{"formula": "Sb4SSe5", "case": "V(Se)⁰ (site 2 of 3) in a sheet, 20-atom cell, chemical potentials of the pure elements", "xc": "GGA-PBEsol", "defect formation enthalpy ΔH_f [eV]": 1.3}
{"formula": "InGaP2", "sg": "P3m1", "case": "Ga(In)⁰ (site 3 of 3), 36-atom cell, chemical potentials of the pure elements", "xc": "PBE+D4", "remark": "doubtful: it includes the strain energy of another functional's geometry", "defect formation enthalpy ΔH_f [eV]": -0.4}
{"formula": "gallium monophosphide", "sg": "R-3m", "case": "P(Ga)⁰, 28-atom cell, Ga-rich growth conditions", "xc": "SCAN", "remark": "doubtful: it includes the strain energy of another functional's geometry", "defect formation enthalpy ΔH_f [eV]": 3.1}
{"formula": "WAl5", "sg": "P6322", "case": "neutral Al vacancy (site 2 of 3), 36-atom cell, Al-rich", "xc": "GGA-PBE", "defect formation enthalpy ΔH_f [eV]": 2.0}
{"formula": "ScCuS2", "sg": "P3m1", "case": "V(Sc)⁰, 36-atom cell, chemical potentials of the pure elements", "xc": "PW91", "remark": "doubtful: it includes the strain energy of another functional's geometry", "defect formation enthalpy ΔH_f [eV]": 6.2}
{"formula": "marcasite-type ruthenium diantimonide", "case": "Ru(Sb)⁰, in-plane strain: +0.8% biaxial, plane: (001), cell size: 24 atoms, μ_Ru at the Ru-rich limit", "xc": "r2SCAN meta-GGA", "remark": "doubtful: it includes the strain energy of another functional's geometry", "defect formation enthalpy ΔH_f [eV]": 3.1}
{"formula": "Mg2AsI", "sg": "R3m", "case": "V(Mg)⁰ (4-fold site), 28-atom cell, chemical potentials of the pure elements", "xc": "LAK", "remark": "doubtful: it includes the strain energy of another functional's geometry", "defect formation enthalpy ΔH_f [eV]": 1.3}
{"formula": "HfZr2TiO8", "sg": "I-4", "case": "neutral Ti-on-Zr antisite (8-fold site), 24-atom cell, from the pure elements", "xc": "revTPSS", "remark": "doubtful: it includes the strain energy of another functional's geometry", "defect formation enthalpy ΔH_f [eV]": 2.2}